When a foreign Mn atom on the (111) crystal face of copper (Cu) in Fm-3m (unreconstructed, with the B step (close-packed, with a triangular microfacet), on the vicinal (332) surface with terraces 11.7 Å wide, one Mn per 7.6 Å of step, with Mn as an adatom on the terrace, in an fcc hollow) is calculated with PBEsol (remark: not checked against measurements; on a coarse k-mesh), the relative energy ΔE with respect to the preferred terrace adatom site is 0.03 eV.